1. YBi2O4Br in P4/mmm, tetragonal: r2SCAN meta-GGA average Y vibrational frequency ω_av 176 cm-1, average Bi vibrational frequency ω_av 113 cm-1, average O vibrational frequency ω_av 390 cm-1, average Br vibrational frequency ω_av 84 cm-1
2. CsSb(PO4)2 in P-3, trigonal: r2SCAN meta-GGA average Cs vibrational frequency ω_av 56 cm-1, average Sb vibrational frequency ω_av 243 cm-1, average P vibrational frequency ω_av 641 cm-1, average O vibrational frequency ω_av 513 cm-1
3. Ni2TaAl in Fm-3m: r2SCAN meta-GGA average Ni vibrational frequency ω_av 134 cm-1, average Ta vibrational frequency ω_av 132 cm-1, average Al vibrational frequency ω_av 299 cm-1
4. KGdP2O7·2H2O in P21/c, monoclinic: r2SCAN meta-GGA average K vibrational frequency ω_av 111 cm-1, average Gd vibrational frequency ω_av 137 cm-1, average H vibrational frequency ω_av 1685 cm-1, average P vibrational frequency ω_av 641 cm-1, average O vibrational frequency ω_av 472 cm-1
5. VSe3 in P21/m: r2SCAN+rVV10 mean phonon frequency 169 cm-1, first-moment Debye temperature 324 K, maximum phonon gap width Δω_max 20 cm-1, vibrational zero-point energy 31.4 meV/atom, c_v at 298 K 0.324 kJ/(kg K)
6. Ba2PdH4 (barium palladium hydride) in Pnma, orthorhombic: r2SCAN meta-GGA average Ba vibrational frequency ω_av 83 cm-1, average Pd vibrational frequency ω_av 92 cm-1, average H vibrational frequency ω_av 752 cm-1
7. AlTe in P63/mmc: r2SCAN+rVV10 average Al vibrational frequency ω_av 268 cm-1, average Te vibrational frequency ω_av 102 cm-1
8. CoSc2O4 (cobalt scandium oxide) in Fd-3m, cubic: r2SCAN+U average Co vibrational frequency ω_av 190 cm-1, average Sc vibrational frequency ω_av 293 cm-1, average O vibrational frequency ω_av 431 cm-1
9. OsSe2 in Pa-3: r2SCAN meta-GGA average Os vibrational frequency ω_av 159 cm-1, average Se vibrational frequency ω_av 218 cm-1
10. Cs3Sr2USe6 (cesium strontium uranium selenide) in C2/m, monoclinic: r2SCAN+rVV10 average Cs vibrational frequency ω_av 59 cm-1, average Sr vibrational frequency ω_av 116 cm-1, average U vibrational frequency ω_av 112 cm-1, average Se vibrational frequency ω_av 121 cm-1
11. BaHI in P4/nmm, tetragonal: r2SCAN+rVV10 average Ba vibrational frequency ω_av 84 cm-1, average H vibrational frequency ω_av 749 cm-1, average I vibrational frequency ω_av 72 cm-1
12. Ag3AsS4 in Pmn21: r2SCAN meta-GGA average Ag vibrational frequency ω_av 65 cm-1, average As vibrational frequency ω_av 211 cm-1, average S vibrational frequency ω_av 237 cm-1
13. Ba4TeSeS2 in P2/m: r2SCAN+rVV10 average Ba vibrational frequency ω_av 86 cm-1, average Te vibrational frequency ω_av 94 cm-1, average Se vibrational frequency ω_av 104 cm-1, average S vibrational frequency ω_av 167 cm-1
14. Heusler Co2MnSb in Fm-3m, cubic: r2SCAN meta-GGA average Co vibrational frequency ω_av 202 cm-1, average Mn vibrational frequency ω_av 203 cm-1, average Sb vibrational frequency ω_av 162 cm-1
15. FeScF6 (iron scandium fluoride) in R-3, rhombohedral: r2SCAN+U average Fe vibrational frequency ω_av 284 cm-1, average Sc vibrational frequency ω_av 308 cm-1, average F vibrational frequency ω_av 285 cm-1
16. Ag3CrSe4 in P-43m: r2SCAN+rVV10 average Ag vibrational frequency ω_av 87 cm-1, average Cr vibrational frequency ω_av 225 cm-1, average Se vibrational frequency ω_av 144 cm-1